{"formula": "aqueous-phase [Al(HO₂)(H₂O)₅]2+", "case": "octahedral, singlet, ligand bound by 1 O, protonated at O; ligand, in any protonation state: peroxide", "xc": "ωB97M-V/SMD//B3LYP-D4 with 12 explicit outer waters", "total intrinsic atomic orbital charge on the outer waters [e]": 0.73}